Computed values

formula  method  z(Ta) − z(top atoms of clean surface) [Å]  Δr(Ta) relative to the lattice site [Å]  Ta–N NN distance [Å]  Ta–Ti NN distance [Å]  Bader charge on Ta [e]  Δr<sub>max</sub> (host atoms) [Å]
substitutional Ta replacing one Ti atom at a depth of 2.2 Å beneath the TiN(100) surface  rev-vdW-DF2  -2.17  0.03  2.15  2.94  1.83  0.06